Calculated properties

Within r2SCAN+rVV10, I41md NbAs(103) on P-6m2 WC(10-10) is found to have a work of separation of 2.43 J/m², a shortest distance across of 1.91 Å and a contact potential of -0.554 eV.
Within r2SCAN+rVV10, a Sn(100)/Sr-terminated orthorhombic perovskite-structured SrSnO3(010) stack (remark: this method failed a lab check: a work of adhesion's change between two substrates) is found to have a work of separation of 0.600 J/m², a work of adhesion (at most twice the metal's surface energy) of 0.605 J/m² and a contact angle of 89.0 degrees.
Within r2SCAN+rVV10, the tetragonal NbRu(101)/trigonal SrMg2As2(0001) interface, coincidence cell 2 (remark: this method failed a lab check: work of separation) is found to have a work of separation of 1.77 J/m².
Within r2SCAN+rVV10, the trigonal MgBr2(0001)/orthorhombic SrH2(001) interface is found to have a work of separation of 0.275 J/m², a shortest distance across of 3.25 Å and an interface dipole of -0.246 eV.